Computed values

* monoclinic Cu3In2AlO6 (copper indium aluminum oxide) (C2/m, No. 12), (010) surface plane, slab thickness = 14.4 Å: LDA E_vac − E_VBM 4.6 eV
* HfZrO4 (Pmmn), (100) surface, 8.9 Å film: r²SCAN+D3(BJ) calculated bandgap 3.6 eV
* NaAgH2F4 (C2/m), (010) surface, 8.8 Å film: HSEsol EA 2.5 eV
* cubic double perovskite Ba2NbO6Y (110), slab thickness = 12.0 Å: PBE E_vac − E_VBM 5.2 eV